hydroxylated α-cristobalite SiO2(101) (single silanols, 4.9 OH/nm²), band of the scissor of OH2 bonded to La (one mode per cell) at the reacting site after the step La-O-H* + Hf(NMe2)4 → La-O-Hf(NMe2)3* + HNMe2 (earlier: LaCp3 binds at O-H and loses Cp as CpH, then H2O replaces the grafted group's Cp with OH, releasing CpH (twice)), supercell cross-section 1.6 nm² / GGA-PBEsol (remark: not checked against measurements; another conformer than in r2SCAN+rVV10; other bonds also changed, which the equation doesn't show; the product may have lower forms; rough, from few k-points) / integrated IR absorption intensity per cell, summed over both in-plane polarisations 86 km/mol